Formula, Space group, System, Theory, Remark, Result
MnMoAs, -, "(110) slab, around 8 Å in thickness, indices relative to the ordered structure's axes, outermost Mn exchanged for Ti", r²SCAN, -, electronic density of states near the Fermi level (within about 0.2 eV) 0.559 states/eV per atom
Hf4CN3, "P4/mmm, no. 123", "(1 1 0)-oriented surface, 11.3 Å thick film", r²SCAN, -, electronic density of states near the Fermi level (within about 0.2 eV) 0.271 states/eV per atom
GaCuTi4N2, "P-6m2, no. 187", "(11-20)-oriented surface, 7.4 Å thick film", BEEF-vdW, -, electronic density of states near the Fermi level (within about 0.2 eV) 0.693 states/eV per atom
Ga3Pd, "Cmcm, no. 63", "(1 0 0)-oriented surface, 8.5 Å thick film", r²SCAN, -, electronic density of states near the Fermi level (within about 0.2 eV) 0.260 states/eV per atom
Cu2YLa, "Fm-3m, no. 225", "(1 1 0)-oriented surface, 5.0 Å thick film", HSE, -, electronic density of states near the Fermi level (within about 0.2 eV) 0.814 states/eV per atom
Fe, "P6/mmm, no. 191", "(11-20)-oriented surface, 3.8 Å thick film", PBEsol+SOC, -, electronic density of states near the Fermi level (within about 0.2 eV) 1.347 states/eV per atom; maximum site-projected spin moment 2.634 μ_B; maximum on-site orbital magnetic moment (absolute value) 0.059 μ_B
IrRuLa4, "Cmmm, no. 65", "(1 0 0)-oriented surface, 4.7 Å thick film", HISS+SOC, doubtful, electronic density of states near the Fermi level (within about 0.2 eV) 0.896 states/eV per atom
In2Mg2Sr2Ba, "R-3m, no. 166", "(11-20)-oriented surface, 7.8 Å thick film", HSE, -, electronic density of states near the Fermi level (within about 0.2 eV) 0.883 states/eV per atom
InZr5, "Cmmm, no. 65", "(0 1 0)-oriented surface, 20.4 Å thick film", r²SCAN+D3(BJ), -, electronic density of states near the Fermi level (within about 0.2 eV) 1.300 states/eV per atom
In2Ag3Au4, "C2/m, no. 12", "(0 0 1)-oriented surface, 8.4 Å thick film", PBEsol+D3, -, electronic density of states near the Fermi level (within about 0.2 eV) 0.366 states/eV per atom
Ti2Ge, I4/mcm, -, GGA-PBEsol, -, electronic density of states near the Fermi level (within about 0.2 eV) 0.525 states/eV per atom
CuZn3Ga, Cmcm, -, r²SCAN, -, electronic density of states near the Fermi level (within about 0.2 eV) 0.195 states/eV per atom
Sn4Au2Ni, "C2/m, no. 12", -, GGA-PBEsol, -, electronic density of states near the Fermi level (within about 0.2 eV) 0.379 states/eV per atom
Hf2S3, "R-3, no. 148", "(11-20)-oriented surface, 12.1 Å thick film", HSE, -, electronic density of states near the Fermi level (within about 0.2 eV) 0.228 states/eV per atom
Sc6ZnBi2, P-62m, "(10-10) surface, 13.5 Å film", r²SCAN, -, electronic density of states near the Fermi level (within about 0.2 eV) 1.348 states/eV per atom
CuRu6Ta5, "Immm, no. 71", "(0 0 1)-oriented surface, 13.1 Å thick film", vdW-DF2, doubtful, electronic density of states near the Fermi level (within about 0.2 eV) 0.665 states/eV per atom
Ni3Si, "I4/mmm, no. 139", "(1 0 0)-oriented surface, 3.5 Å thick film", GGA-PBEsol, -, electronic density of states near the Fermi level (within about 0.2 eV) 0.917 states/eV per atom
ZnRu5Nb4, "P4/mmm, no. 123", "(1 1 0)-oriented surface, 8.9 Å thick film", r²SCAN, doubtful, electronic density of states near the Fermi level (within about 0.2 eV) 0.582 states/eV per atom
Sc2MgBr6, "C2/m, no. 12", "nanosheet, layer count 3", r²SCAN+D3(BJ), -, electronic density of states near the Fermi level (within about 0.2 eV) 0.642 states/eV per atom
GaAg2BaGe, "P4/nmm, no. 129", -, r²SCAN-L, doubtful, electronic density of states near the Fermi level (within about 0.2 eV) 0.512 states/eV per atom
Y4Zn3Al, R-3m, "(10-10) surface, 5.8 Å film", HSE, -, electronic density of states near the Fermi level (within about 0.2 eV) 0.701 states/eV per atom
WV2Si2, -, "(100) slab, film thickness ~10 Å, plane indexed on the ordered lattice", HSE, -, electronic density of states near the Fermi level (within about 0.2 eV) 0.454 states/eV per atom
ZnMn2C, "R-3m, no. 166", "(11-20)-oriented surface, 5.6 Å thick film", GGA-PBEsol, -, electronic density of states near the Fermi level (within about 0.2 eV) 0.559 states/eV per atom; degree of spin polarisation around EF -27.32 %; maximum site-projected spin moment 2.398 μ_B
TmSb, Fm-3m, -, PBEsol+U+SOC, -, electronic density of states near the Fermi level (within about 0.2 eV) 1.507 states/eV per atom; maximum site-projected spin moment 1.668 μ_B; maximum on-site orbital magnetic moment (absolute value) 2.838 μ_B
WNi2, P6/mmm, "(10-10) surface, 14.0 Å film", r²SCAN, -, electronic density of states near the Fermi level (within about 0.2 eV) 0.802 states/eV per atom
ZnRh2La2, -, "(001) slab, around 12 Å in thickness, indices relative to the ordered structure's axes, outermost Rh exchanged for Co", GGA-PBEsol, -, electronic density of states near the Fermi level (within about 0.2 eV) 0.673 states/eV per atom
IrTi3, "Immm, no. 71", -, r²SCAN-L, -, electronic density of states near the Fermi level (within about 0.2 eV) 1.059 states/eV per atom; mean Fermi velocity ⟨vF⟩ 2.744 10⁵ m/s
TaTiGe, "I4/mmm, no. 139", "(0 0 1)-oriented surface, 21.2 Å thick film", DFT-LDA, -, electronic density of states near the Fermi level (within about 0.2 eV) 0.718 states/eV per atom
Ba3Pt7Ga2, C2/m, "(100) surface, 13.8 Å film", r²SCAN, -, electronic density of states near the Fermi level (within about 0.2 eV) 0.391 states/eV per atom
ZrCoNiZn, F-43m, "(110) surface, 6.3 Å film", GGA-PBEsol, -, electronic density of states near the Fermi level (within about 0.2 eV) 0.798 states/eV per atom
MoScC2, "P63/mmc, no. 194", "(11-20)-oriented surface, 7.8 Å thick film", HSE, -, electronic density of states near the Fermi level (within about 0.2 eV) 0.355 states/eV per atom
PdYAs2, "P4/nmm, no. 129", "(1 0 0)-oriented surface, 12.0 Å thick film", HSE12s, -, electronic density of states near the Fermi level (within about 0.2 eV) 0.407 states/eV per atom